(0001) beta-trisilicon tetranitride surface [P6₃/m], slab thickness = 7.3 Å | SCAN | E_vac − E_VBM: 6.03 eV
(010) LaAsTe surface [Pnma], slab thickness = 8.3 Å | DFT (r2SCAN) | E_vac − E_VBM: 4.30 eV
(112̄0) ordered In₀.₅Al₀.₅P₀.₅As₀.₅ surface [R3m], slab thickness = 8.1 Å | hybrid DFT (HSE06) | E_vac − E_VBM: 5.77 eV
(110) ordered Sn₀.₅Ge₀.₅ surface [F4̄3m], 4.4 Å thick hydrogen-passivated film | DFT (PBE) | E_vac − E_VBM: 4.95 eV